Ti-W-Mn compound Ti5WMn4 (P4/mmm), at a pressure of 8 GPa | DFT-PBEsol | V/N: 12.8 Å³ per atom
Pt-Cu-Al compound Pt4Cu3Al (I4/mmm), biaxial ε_∥ = -2%, (001) plane | DFT-r2SCAN | density of states within about 0.2 eV of the Fermi energy: 0.396 states/eV per atom | total energy per atom referenced to zero strain: 5.095 meV per atom | mean in-plane stress σ_∥ (positive = tensile): -3.458 GPa